formula & space group & case & functional & remark & result \\
\hline
interstitial oxygen near the interface between amorphous HfO2 and monolayer MoS2 & - & 0.4 Å into the monolayer MoS2 from interface 1, bonded to 3 Hf at charge +1, bonded to 3 Hf at charge -2 & TASK & one site in one model; includes a wider rearrangement of the stack; the defect moves or rebonds away from this site; not converged with the cell's size; its depth differs with its charge; the same calculation in HSE06 missed its lab check & defect effective U parameter centered on charge state 0 3.96 eV; defect effective U parameter centered on charge state -1 -2.42 eV \\
α-cristobalite SiO2(101) with a single-silanol density of 4.9 nm⁻² & - & band of the Si-O stretch of OH bonded to Si (mixed with the motion of the slab's own bonds; the lower in wavenumber of 2 such; 2 modes per cell) at the reacting site after the step O-H* + SiMe3(OMe) → O-SiMe2(OMe)* + CH4, 1.6 nm² cell & r2SCAN+rVV10 & the product may have lower forms & mean bond distance of the stretching bonds 1.624 Å; Cartesian interatomic force constant along the bond 26.9 eV/Å²; relative contribution of the named vibration to the band 69 % \\
SiO2 film on the Si(001) substrate & - & O atom (bonded to 2 Si at 1.62 Å with an angle of 131°; 3.7 Å from the defect's centre; 2.9 Å into the amorphous SiO2 from the interface) at a Si dangling bond (backed by three Si, a model of the Pb1 centre) with added F (charge 0; at the interface) in a stack & r2SCAN ΔSCF on HSE06 geometries & atoms' shifts narrowly missed their lab check; one small model of the interface & O 1s chemical shift from the average binding energy in the bulk-like region of the amorphous SiO2 in the absence of the defect -0.29 eV \\
volume diffusion of P in fcc Ir & - & - & r²SCAN & this method missed its lab check & excess energy of P on a substitutional site over the most favorable P configuration there 0.00 eV; ΔE(P_Ir–V_Ir) vs. the lowest-energy P configuration there 0.58 eV \\
amorphous In-Ga-Zn oxide (In:Ga:Zn = 10:1:1) & - & In atom (bonded to 5 O; to 6 O without the defect; 2.35 Å from the defect) at an O vacancy (charge +2; the missing O was bonded to 2 In and 2 Zn; nearest metals Zn at 2.2 Å, In at 2.3 Å, In at 2.5 Å, Zn at 2.5 Å and In at 3.4 Å) & r²SCAN & such values missed their lab check, which had only other elements; a learned potential made the glass & nuclear quadrupole interaction constant C_Q(¹¹⁵In) 246 MHz; ηQ 0.86 \\
ferroelectric orthorhombic HfO2 & - & complex formed by a N dopant on an O site and the H interstitial, charge +1, spin 1/2, on the O site with 3 Hf at a mean 2.10 Å, about C1 symmetry, nucleus: O with 4 Hf at 2.12 to 2.31 Å, 2.56 Å from the atom with the most spin & HSE06 & this charge is never the stable one; the electron may be partly the host's own & PAW-sphere p spin population of the atom 0.025 electrons \\
WSi2 & I4/mmm & suspended (110)-oriented film, 1.14 nm in thickness,, 5 atomic layers, with 5.6 H atoms/nm² adsorbed in an ordered layer on the top face, 300 K, current along [1-1-1] & PBEsol on rescaled r2SCAN geometries & not checked against measurements & ballistic conductance per width G/W at -0.2 eV relative to the Fermi level 8.84 G₀/nm; ballistic conductance per width G/W at -0.1 eV relative to the Fermi level 8.17 G₀/nm; ballistic conductance per width G/W at +0.1 eV relative to the Fermi level 6.30 G₀/nm; ballistic conductance per width G/W at +0.2 eV relative to the Fermi level 5.97 G₀/nm \\
bare NiSi(010), in the setting Pnma, whose b is the shortest axis & - & C atom (bonded to 2 H, N and C; one of 4 alike) of intact adsorbed Hf(NEtMe)4, coverage 0.44 per nm² & r2SCAN ΔSCF on r2SCAN+rVV10 geometries & its lab check passed, but had no case like this; the thin slab distorts; the surface is metastable, as it has a lower form; the hole is probably overscreened in this small cell; a charge-transfer final state, so the main line may lie higher & C 1s binding energy (referenced to the Fermi level, calibrated to one measured line) 286.41 eV \\
complex of Co_W and a nearby H adatom in unsupported monolayer 2H-WSe2 & - & - & rev-vdW-DF2 & a lower bound, as the guest's own compounds aren't counted; not checked against measurements & W-rich formation energy of the neutral defect, with Co and H chemical potentials set by hcp Co and gaseous H2 2.91 eV; Se-rich formation energy of the neutral defect, with Co and H chemical potentials set by hcp Co and gaseous H2 1.43 eV \\
the reaction CH2CCH2* → CH2CCH* + H* on Co(0001) & - & - & optB88-vdW//rev-vdW-DF2 & not checked against measurements; the program warned about an electronic state & reaction energy relative to isolated adsorbed species, without coadsorbate interactions -0.64 eV \\
ordered Hf0.5Zr0.5O2 & Cmmm & Re dopant on a Zr site & G₀W₀@r2SCAN + r2SCAN relaxation energies & spin-orbit coupling matters here, and is left out; less sure for a partly filled d or f shell; the host's gap may be too narrow; not converged with the cell's size; not checked against measurements & (2+/3+) CTL above the VBM 1.70 eV \\
amorphous In-Ga-Zn oxide (In:Ga:Zn = 1:2:1) & - & O atom (bonded to 2 In and 1 Ga; 2.33 Å from the defect) at interstitial H (charge -1; as a hydroxyl; nearest metals Ga at 2.4 Å, Ga at 2.4 Å, In at 2.8 Å, Ga at 2.9 Å and Ga at 3.0 Å) & r²SCAN & not checked against measurements; a learned potential made the glass; it may ionize in a larger cell; metals trap two of the electrons, and in HSE06 such forms are almost never as stable as charge +1; includes a lasting rearrangement of the glass; without the cell's charged background, about 0.2 eV higher per unit of positive charge; with the core hole its sign may differ & initial-state ΔBE(O 1s) vs. the O mean in the defect-free film -0.43 eV; change in the atom's initial-state O 1s binding energy on introducing the defect -0.20 eV \\
CoSi & P213 & Br trapped at a vacancy of Si & r²SCAN & not checked against measurements; the small cell strains the interstitial, raising its energy & base-10 logarithm of the number of vacancies per host atom needed to bind half of the bromine atoms at 100 °C -111.0; base-10 logarithm of the number of vacancies per host atom needed to bind half of the bromine atoms at 400 °C -61.6; base-10 logarithm of the number of vacancies per host atom needed to bind half of the bromine atoms at 800 °C -38.6 \\
gaseous BaH & - & name: barium monohydride & binary-encounter-Bethe (BEB) theory on G0W0 levels//ωB97X-D3(BJ) & not checked against measurements; too low, as an outer core shell is left out & electron-impact TICS at 8 eV 3.21 Å²; electron-impact TICS at 10 eV 5.22 Å²; electron-impact TICS at 12 eV 6.64 Å²; electron-impact TICS at 15 eV 7.95 Å²; electron-impact TICS at 20 eV 8.92 Å²; electron-impact TICS at 30 eV 9.11 Å² \\
w-AlN & - & Ni interstitial, charge +1, 1 unpaired electron & r²SCAN & - & smallest eigenvalue of the on-site force-constant matrix of Ni 7.9 eV/Å²; on-site force constant of Ni along the intermediate principal axis 16.0 eV/Å²; on-site force constant of Ni along the stiffest direction 18.7 eV/Å² \\
W at the coincidence interface of Rh(111) with β-Si3N4(0001) & - & one solute atom per 1.56 nm², matched at 25:3 surface cells, rotated by 30°, Si3N4 strained by 2% and 2% & PBEsol & the same calculation in r2SCAN missed its lab check; an idealized interface, with no sites tried inside the Si3N4; the fracture surfaces are metastable; includes a transfer of charge that parted faces wouldn't have & change in ideal work of separation per segregant atom, Rice-Wang thermodynamic model, segregant on the Si3N4 fracture surface (negative if embrittling) 3.16 eV \\